Task: estimate the RPBE ΔSCF on r²SCAN+rVV10 geometries result for a surface Ni atom (bonded to 5 Si, and to Zn of the adsorbate; 0.1 Å below the adsorbate-free surface's top heavy atom) beside intact adsorbed ZnEt2 on clean (010) face of orthorhombic NiSi (Pnma, shortest axis b) (coverage 0.44 per nm²) (remark: its lab check passed, but had no case like this; the thin slab distorts; the surface is metastable, as it has a lower form; at best metastable, as a reacted form is lower).
Answer: Ni 2p3/2 BE shift from the substrate signal -0.71 eV